DFT results

ωB97M-V//r2SCAN+rVV10 with a CCSD(T) cluster correction predicts that the reaction Si3H8(g) + H* → SiH3* + Si2H6(g) (exchange with a surface group; the molecule's Si atom gives one of its own H atoms to the leaving group, and takes the surface's) at a surface Si atom on Si(110)-H surface (surface cell area 1.25 nm²) (remark: not checked against measurements) has an activation energy with respect to the adsorbed reactant of 1.89 eV, a relative energy of the transition state (zero = separated reactants) of 1.46 eV, an E_b,rev referenced to the adsorbed products of 1.92 eV and an overall barrier height, largest energy difference between any state and a later, higher one, counting desorption of 1.94 eV.
RPBE//r2SCAN+rVV10 gives the etch step (*O)2SiF2 + HF(g) + NH3(g) → (*O)SiF3 + *OH + NH3(g) (HF breaking the Si-O back bond, with NH3 as the proton's relay; once the site has reacted with 1 HF) on a-SiO₂ surface, OH coverage 4.1 nm⁻² (site with one Si atom initially bonded to two F (1.57, 1.58 Å) and two O (1.59, 1.61 Å), 1.45 nm² surface cell) (remark: r2SCAN+rVV10 missed its lab check on barriers; a higher saddle may lie on the way; one patch of a glass that a learned potential made; one site of one small amorphous model; the surface is metastable, as it has a lower form) a reaction barrier with respect to the adsorbed reactant of 0.78 eV, an apparent activation barrier relative to the separated reactants of -0.32 eV, a reverse activation energy from an intermediate of 0.41 eV and a maximum energy climb along the path through desorption, from any state to a later one of 0.78 eV.